Calculated properties

Within r2SCAN, pyrochlore Y2Ge2O7 is found to have a bulk modulus B0 of 216 GPa.

Mn6VSi11O30 (P1) was studied in r2SCAN+U, where its bulk modulus B0 equals 141 GPa.

Within r2SCAN, Mo4Ni6AlSi (R-3m) is found to have a bulk modulus B0 of 252 GPa.

NaLiNi2Ga3 (No. 160) was studied in r2SCAN, where its bulk modulus B0 equals 46 GPa.

PtTe3 (No. 164) was studied in r2SCAN+rVV10, where its bulk modulus B0 equals 52 GPa.

Rb3BiSe3 (No. 160) was studied in r2SCAN+rVV10, where its bulk modulus B0 equals 15 GPa.

Sc15Ru8OsPt7Si (No. 8) was studied in PBEsol, where its bulk modulus B0 equals 168 GPa.

LiIn2Al2As3Te2 (No. 119) was studied in r2SCAN+rVV10, where its bulk modulus B0 equals 48 GPa.

Mg12Hf11CrB47C (No. 8) was studied in r2SCAN, where its bulk modulus B0 equals 187 GPa.

Mg3Be4CdH16 (No. 81) was studied in r2SCAN, where its bulk modulus B0 equals 13 GPa.

Mg5Ni3Ta4O18 (No. 143) was studied in r2SCAN+U, where its bulk modulus B0 equals 173 GPa.

Cu4ScIn3Si4S16 (No. 81) was studied in r2SCAN, where its bulk modulus B0 equals 47 GPa.

Within r2SCAN, TlLa2O2 (No. 139) is found to have a bulk modulus B0 of 56 GPa.

W2B (No. 140) was studied in r2SCAN, where its bulk modulus B0 equals 348 GPa.

SrTeO4 (No. 60) was studied in r2SCAN, where its bulk modulus B0 equals 83 GPa.

Within r2SCAN, Zr2IrPd2Cd2 (No. 139) is found to have a bulk modulus B0 of 127 GPa.